Crystal & Space group & Case & Theory & Remark & Result \\
\hline
amorphous SiO$_2$ surface carrying 4.1 × 10¹⁴ OH/cm² & - & band of the Si-O stretch of O bonded to Ru and Si (one mode per cell) at the reacting site before the step O-H* + O-Ru(C5H5)* → (O)2Ru* + CpH (earlier: RuCp2 binds at O-H and loses Cp as CpH), 1.5 nm² cell & GGA-PBEsol & such values missed their lab check in r2SCAN+rVV10; one small patch, and a learned potential made the glass & ω$_{harm}$ 1071 cm⁻¹ \\
adlayer of dmbd on Al/Ru-terminated RuAl(110) & - & 1.01 nm² cell, dmbd: 2,3-dimethylbutadiene & optB88-vdW//rev-vdW-DF2 & not checked against measurements; at best metastable in rev-vdW-DF2; a forced packing, past saturation & mean adsorption energy (per adsorbate, negative for favorable adsorption) at a surface density of 4.9 nm⁻² 0.15 eV \\
O vacancy with 2 neighboring O replaced by 2 N, near the a-HfO$_2$/a-SiO$_2$ interface & - & 0.3 Å into the amorphous HfO2 from interface 1 & HSE & one site in one model; involves a charge at which two N have bonded as N2 or its anion; the defect moves or rebonds away from this site & spin-only total magnetic moment of the supercell, charge state +5 1 μB; maximum on-site spin moment from Hirshfeld partitioning, on N, charge state +5 0.53 μB \\
hydroxylated wurtzite ZnO(0001), with 5.6 bridging OH per nm² & - & surface O atom (bonded to H and 2 Zn; accepting an H bond from O; 0.2 Å above the adsorbate-free surface's top heavy atom) beside the adsorbed product of the step O-ZnEt* + H2O2 → O-Zn(OEt)* + H2O (earlier: ZnEt2 binds at O-H and loses Et as C2H6), coverage 0.92 per nm² & r2SCAN on r2SCAN+rVV10 geometries & the slab has an unscreened polarization field; the product may have lower forms & O Bader charge (ground state) -1.27 e; Bader charge of O with the core hole (hole charge included) -0.82 e \\
tetragonal SrTiO$_3$ & - & Ag$_{\mathrm{Ti}}$ center, charge -1, spin 1, about C1 symmetry, nucleus: O with 2 Ti at 1.93 to 1.98 Å and 2 Sr at 2.61 to 2.67 Å, 5.85 Å from the atom with the most spin, mean of 2 alike & HSE & some of the distortion may be the host's own & ¹⁷O isotropic hyperfine coupling constant -2.75 MHz; anisotropic ¹⁷O hyperfine coupling constant b (A∥ = a + 2b) -0.95 MHz; C$_Q$(¹⁷O) -1.09 MHz; nuclear quadrupole coupling asymmetry η 0.14; Voronoi spin population of the atom 0.011 electrons; site-projected net spin of s character (PAW sphere) 0.001 electrons \\
hydroxylated α-Al2O3(0001), with 15.3 bridging OH per nm² & - & Al atom (in CH2Al; bonded to C, and to 3 O of the surface) of the adsorbed product of the step O-AlMe2* → O-Al(CH2)* + CH4 (earlier: AlMe3 monomer binds at O-H and loses Me as CH4), coverage 0.73 per nm² & r2SCAN ΔSCF on r2SCAN+rVV10 geometries & its lab check passed, but had no case like this; its calibration, in a metal, may not carry over; the product may have lower forms & Al 2p3/2 BE (vs. E$_{vac}$ of the adsorbate-free surface, one-point calibration to experiment) 76.66 eV \\
interstitial Ag in amorphous GeSe & - & charge -1, mean over cells' lowest sites & r²SCAN & this method missed its lab check; a learned potential made the glass & distance from Ag to its nearest neighbor 2.54 Å \\
short-circuited CoSi$_2$(001)/Hf$_{0.5}$Zr$_{0.5}$O$_2$(001)/CoSi$_2$(001) capacitor with a ferroelectric Pca2_1 film and Si-terminated electrodes & - & 8 cation planes thick, ordered alloy, fluorite-type CoSi2 strained to fit the film, abrupt single-domain model, polarization counted from cubic fluorite, with 1/2 O added for each outermost cation at its top interface, polarized away from the top interface & PBEsol with a finer k-mesh on r2SCAN+rVV10 geometries & the same calculation in HSE06 missed its lab check; the electrode is strained by up to 5.1% & electron injection barrier at the electrode from which the polarization points away 2.16 eV; n-type Schottky barrier with polarisation pointing towards the interface 1.46 eV; Schottky barrier for holes Φ$_{Bp}$ (P away from the contact) 1.85 eV; hole Schottky barrier height with polarization pointing toward the interface 2.55 eV \\
Mo & Im$\bar{3}$m & Si-C pair (Si on Mo's site and interstitial C), 108-site supercell, 2.40 Å apart, sharing no host neighbours, C beside 5 Mo & r²SCAN & not checked against measurements; the interaction reaches far, so further shells and periodic images may matter & E$_b$ (positive if bound) -0.746 eV \\
4H-SiC & P63mc & Mg on Si's site next to O on C's site, 4H polytype, charge -1, spin 1/2, on the hexagonal site of C and the quasi-cubic site of Si, about Cs symmetry, nucleus: Si with 4 C at 1.88 to 1.90 Å, 2.72 Å from the atom with the most spin, mean of 2 alike & HSE & - & Voronoi spin population of the atom 0.056 electrons; site-projected net spin of s character (PAW sphere) 0.004 electrons; atomic p spin population ρ$_p$ (PAW sphere) 0.002 electrons; atomic d spin population ρ$_d$ (PAW sphere) 0.013 electrons \\
monoclinic ZrO$_2$ & - & Ca$_{\mathrm{Zr}}$-F$_{\mathrm{O}}$ pair, charge 0, spin 1/2, on the O site with 3 Zr at a mean 2.09 Å, about C1 symmetry, nucleus: O with 2 Zr at 2.06 to 2.14 Å, 1 O at 2.13 Å and 1 Ca at 2.36 Å, with the most spin & PBEsol on HSE06 geometries & this charge is never the stable one & ¹⁷O isotropic hyperfine coupling constant -30.5 MHz; anisotropic ¹⁷O hyperfine coupling constant b (A∥ = a + 2b) -78.5 MHz; C$_Q$(¹⁷O) -8.15 MHz; Voronoi spin population of the atom 0.512 electrons \\
RuSi & Pm$\bar{3}$m & tungsten diffusion via vacancies, on Ru's site, paired with a vacancy of Ru & optB86b-vdW on r2SCAN geometries & the same calculation in r2SCAN missed its lab check; may not be converged with the cell's size & activation energy of diffusion at a fixed vacancy concentration 3.60 eV \\